DFT results

With r2SCAN, we obtain for SrW4Ge (Pmma) a calculated density of 12.24 g cm⁻³, a decomposition energy ΔEd (compound minus competing phases) of 66 meV atom⁻¹, a cohesive energy per atom of 6.43 eV per atom and a DOS at the Fermi level of 0.45 per eV per atom.
Calculations on Th4CoPd14In (C2/m) with PBEsol yield a calculated density of 12.51 g cm⁻³, a decomposition energy ΔEd (compound minus competing phases) of 56 meV atom⁻¹ and a DOS at the Fermi level of 0.24 per eV per atom.
Calculations on KGd4H3Br8 (P2_1/m) with r2SCAN yield a calculated density of 5.18 g cm⁻³, a decomposition energy ΔEd (compound minus competing phases) of 49 meV atom⁻¹ and a cohesive energy per atom of 3.87 eV per atom.
Calculations on rock salt YS (Fm-3m) with r2SCAN yield a calculated density of 4.76 g cm⁻³, a cohesive energy per atom of 5.80 eV per atom and a DOS at the Fermi level of 0.448 per eV per atom. As measured, it has a density of 4.92 g/cm³ (cubic).